DFT results

- bare Rh(111), reaction Ru(tmm)(CO)3 → C7H5O3Ru* + H* (by C-H scission; Ru(tmm)(CO)3 = tricarbonyl(trimethylenemethane)ruthenium), 0.99 nm² cell: optB88-vdW//r2SCAN+rVV10 (remark: r2SCAN+rVV10 missed its lab check on barriers; its electronic state is in doubt; other bonds change too; r2SCAN+rVV10's magnetism here may be an artefact) TS energy relative to separated reactants -2.65 eV, highest barrier measured from an on-path minimum 0.32 eV
- hydroxylated monoclinic HfO2(-111), with 2.3 terminal OH and 2.3 bridging OH per nm², reaction O-H* + MoO2Cl2 → O-MoO2Cl* + HCl at a full inhibitor layer of (dimethylamino)trimethylsilane (bound by SiMe3(NMe2) + H* → SiC3H9* + C2H7N; 3.1 per nm²), 1.31 nm² cell, gas at 10 Pa: transition-state theory on ωB97M-V//r2SCAN+rVV10 (remark: not checked against measurements; from a constrained structure, not a true saddle; the products lie above the transition state; with estimated vibrations) base-10 logarithm of the unimolecular rate constant from the adsorbed state in s⁻¹ at 400 °C 2.3